| Compound | Case | Theory | Remark | Result |
|---|---|---|---|---|
| a-SiO$_2$ slab with 4.1 surface OH per nm² | reaction Mo(cht)(CO)3 → Mo(cht)(CO)2* + CO (Mo(cht)(CO)3 = tricarbonyl(cycloheptatriene)molybdenum) at a full inhibitor layer of acetic acid (bound by AcOH + OH* → C2H3O2* + H2O; 3.4 per nm²), 1.45 nm² cell, gas at 10 Pa | transition-state theory on HSE06-D3(BJ)//r2SCAN+rVV10 | not checked against measurements; a spectator ligand has slipped on or left its metal; a structure isn't fully relaxed; from a constrained structure, not a true saddle; one patch of a glass that a learned potential made; the separated products may be too high; the slab has a lower form; with estimated vibrations | log10 of the net rate per site in s⁻¹, ignoring competing reactions (150 °C) -20.2; log10 of the net rate per site in s⁻¹, ignoring competing reactions (250 °C) -16.5; log10 of the net rate per site in s⁻¹, ignoring competing reactions (350 °C) -14.1 |
| clean (100) surface of TiN | reaction [C5HF6O2]* + Ru(tmm)(CO)3 → [C5HF6O2]Ru(tmm)(CO)2* + CO (Ru(tmm)(CO)3 = tricarbonyl(trimethylenemethane)ruthenium) at a full inhibitor layer of hexafluoroacetylacetone (enol) (bound by Hhfac → C5HO2F6* + ½ H2; 2.8 per nm²), 1.78 nm² cell, gas at 10 Pa | transition-state theory on optB88-vdW//r2SCAN+rVV10 | not checked against measurements; from a constrained structure, not a true saddle; its electronic state is in doubt; the final products' energy is unknown; with estimated vibrations | log10 of the net rate per site in s⁻¹, ignoring competing reactions (150 °C) -65.7; log10 of the net rate per site in s⁻¹, ignoring competing reactions (250 °C) -53.6; log10 of the net rate per site in s⁻¹, ignoring competing reactions (350 °C) -45.3 |
| non-crystalline Si$_3$N$_4$ with 4.3 surface NH$_2$ and 4.3 surface NH per square nanometer | reaction NH2* + benzotriazole → C6H4N3* + NH3, 1.16 nm² cell, gas at 10 Pa | transition-state theory on ωB97M-V//r2SCAN+rVV10 | r2SCAN+rVV10 missed its lab check on sticking probabilities; its edge-sharing tetrahedra may be unusually reactive; one patch of a glass that a learned potential made; the saddle may be that of another motion; the slab has a lower form | log10 of the net rate per site in s⁻¹, ignoring competing reactions (150 °C) -2.3; log10 of the net rate per site in s⁻¹, ignoring competing reactions (250 °C) -1.8; log10 of the net rate per site in s⁻¹, ignoring competing reactions (350 °C) -1.5; log10 of the net rate per site in s⁻¹, ignoring competing reactions (450 °C) -1.3 |
| a-Al$_2$O$_3$ slab with 7.2 surface OH per nm² | reaction [C6H5N]H* + Mo(NMe2)4 → [C6H5N]Mo(NMe2)3* + HNMe2 (Mo(NMe2)4 = tetrakis(dimethylamido)molybdenum) at a full inhibitor layer of aniline (bound by aniline + OH* → C6H6N* + H2O; 4.5 per nm²), 1.11 nm² cell, gas at 10 Pa | transition-state theory on optB88-vdW//r2SCAN+rVV10 | not checked against measurements; from a constrained structure, not a true saddle; one patch of a glass that a learned potential made; the final products' energy is unknown; the slab has a lower form; with estimated vibrations | log10 of the net rate per site in s⁻¹, ignoring competing reactions (150 °C) -67.4; log10 of the net rate per site in s⁻¹, ignoring competing reactions (250 °C) -55.6; log10 of the net rate per site in s⁻¹, ignoring competing reactions (350 °C) -47.5 |
| amorphous MoO3 with 4.1 OH per nm² (a model of molybdenum's native oxide) | reaction Ru(tmm)(CO)3 → Ru(tmm)(CO)2* + CO (Ru(tmm)(CO)3 = tricarbonyl(trimethylenemethane)ruthenium) at a full inhibitor layer of (dimethylamino)trimethylsilane (bound by SiMe3(NMe2) + H* → SiC3H9* + C2H7N; 2.7 per nm²), 1.46 nm² cell, gas at 10 Pa | transition-state theory on HSE06-D3(BJ)//r2SCAN+rVV10 | not checked against measurements; one patch of a glass that a learned potential made; with estimated vibrations | log10 of the net rate per site in s⁻¹, ignoring competing reactions (150 °C) -18.6; log10 of the net rate per site in s⁻¹, ignoring competing reactions (250 °C) -15.1; log10 of the net rate per site in s⁻¹, ignoring competing reactions (350 °C) -12.7 |
| clean Mo(110) surface | reaction Hf(NMe2)4 → C8H23HfN4* + H* (by C-H scission; Hf(NMe2)4 = tetrakis(dimethylamido)hafnium) at a full inhibitor layer of ethanol (bound by EtOH → C2H5O* + ½ H2; 5.9 per nm²), less one molecule per cell,, 1.54 nm² cell, gas at 10 Pa | transition-state theory on rev-vdW-DF2//r2SCAN+rVV10 | not checked against measurements; assumes that the H is carried off; the reference layer relaxed to a lower form; with estimated vibrations | log10 of the net rate per site in s⁻¹, ignoring competing reactions (150 °C) -13.8; log10 of the net rate per site in s⁻¹, ignoring competing reactions (250 °C) -12.4; log10 of the net rate per site in s⁻¹, ignoring competing reactions (350 °C) -11.4 |
| dimerized Si(100)-(2×1) surface saturated with one H atom per dimer atom | reaction Si-H* + Hf(NEtMe)4 → Si-NEtMe* + HfH(NEtMe)3 (Hf(NEtMe)4 = tetrakis(ethylmethylamido)hafnium), 1.18 nm² cell, gas at 10 Pa | transition-state theory on optB88-vdW//r2SCAN+rVV10 | r2SCAN+rVV10 missed its lab check on sticking probabilities; a higher saddle may lie on the way; an unconfirmed saddle; crowded by its periodic images; from a constrained structure, not a true saddle; with estimated vibrations | log10 of the net rate per site in s⁻¹, ignoring competing reactions (150 °C) -4.9; log10 of the net rate per site in s⁻¹, ignoring competing reactions (250 °C) -4.9; log10 of the net rate per site in s⁻¹, ignoring competing reactions (350 °C) -4.8; log10 of the net rate per site in s⁻¹, ignoring competing reactions (450 °C) -4.8 |
| clean Cu(111) surface | reaction [C4H9O3P]H* + Hf(NEtMe)4 → [C4H9O3P]Hf(NEtMe)3* + HNEtMe (Hf(NEtMe)4 = tetrakis(ethylmethylamido)hafnium) at a full inhibitor layer of butylphosphonic acid (bound by BuPO3H2 → PC4H10O3* + ½ H2; 5.4 per nm²), less one molecule per cell,, 1.48 nm² cell, gas at 10 Pa | transition-state theory on optB88-vdW//r2SCAN+rVV10 | not checked against measurements; a chelated product may be lower; a product has no bond to the surface, and might desorb; an unconfirmed saddle; the reference layer relaxed to a lower form; the separated products may be too high; with estimated vibrations | log10 of the net rate per site in s⁻¹, ignoring competing reactions (150 °C) -14.3; log10 of the net rate per site in s⁻¹, ignoring competing reactions (250 °C) -12.7; log10 of the net rate per site in s⁻¹, ignoring competing reactions (350 °C) -11.5 |
| clean W(110) surface | reaction HfCl4 → HfCl3* + Cl* at a full inhibitor layer of p-toluidine (bound by toluidine → C7H8N* + ½ H2; 2.0 per nm²), 1.48 nm² cell, gas at 10 Pa | transition-state theory on r2SCAN+rVV10 | not checked against measurements; an unconfirmed saddle; the product can fall back, so it assumes a further step that takes 1 s; with estimated vibrations | log10 of the net rate per site in s⁻¹, ignoring competing reactions (150 °C) -7.0; log10 of the net rate per site in s⁻¹, ignoring competing reactions (250 °C) -6.9; log10 of the net rate per site in s⁻¹, ignoring competing reactions (350 °C) -8.0 |
| a-HfO$_2$ slab with 6.7 surface OH per nm² | reaction O-H* + Ru(tmm)(CO)3 → O-Ru(CO)3(tmm·H)* (Ru(tmm)(CO)3 = tricarbonyl(trimethylenemethane)ruthenium) at a full inhibitor layer of butylphosphonic acid (bound by BuPO3H2 + OH* → PC4H10O3* + H2O; 3.3 per nm²), less one molecule per cell,, 1.19 nm² cell, gas at 10 Pa | transition-state theory on r2SCAN+rVV10 | not checked against measurements; a product has no bond to the surface, and might desorb; from a constrained structure, not a true saddle; one patch of a glass that a learned potential made; the product can fall back, so it assumes a further step that takes 1 s; the true top may be higher; with estimated vibrations | log10 of the net rate per site in s⁻¹, ignoring competing reactions (150 °C) -9.9; log10 of the net rate per site in s⁻¹, ignoring competing reactions (250 °C) -10.8; log10 of the net rate per site in s⁻¹, ignoring competing reactions (350 °C) -11.4 |
| amorphous TiO2 with 4.1 OH per nm² | reaction O-H* + Ti(NMe2)4 → O-Ti(NMe2)3* + HNMe2 (Ti(NMe2)4 = tetrakis(dimethylamido)titanium) at a full inhibitor layer of butanethiol (bound by BuSH + OH* → C4H9S* + H2O; 2.7 per nm²), less one molecule per cell,, 1.46 nm² cell, gas at 10 Pa | transition-state theory on HSE06-D3(BJ)//r2SCAN+rVV10 | not checked against measurements; one patch of a glass that a learned potential made; with estimated vibrations | log10 of the net rate per site in s⁻¹, ignoring competing reactions (150 °C) 4.2; log10 of the net rate per site in s⁻¹, ignoring competing reactions (250 °C) 4.2; log10 of the net rate per site in s⁻¹, ignoring competing reactions (350 °C) 4.1 |
| clean Ru(0001) surface | reaction SiMe3Cl → SiC2H6* + CH3* + Cl* (SiMe3Cl = chlorotrimethylsilane), 1.01 nm² cell, gas at 10 Pa | transition-state theory on optB88-vdW//r2SCAN+rVV10 | r2SCAN+rVV10 missed its lab check on sticking probabilities; other bonds change too; with estimated vibrations | log10 of the net rate per site in s⁻¹, ignoring competing reactions (150 °C) 0.5; log10 of the net rate per site in s⁻¹, ignoring competing reactions (250 °C) 0.4; log10 of the net rate per site in s⁻¹, ignoring competing reactions (350 °C) 0.4; log10 of the net rate per site in s⁻¹, ignoring competing reactions (450 °C) -0.1 |